Within DD-RSH-CAM, In2P2S2Te5Se (P1, no. 1) is found to have a theoretical band gap of 1.54 eV.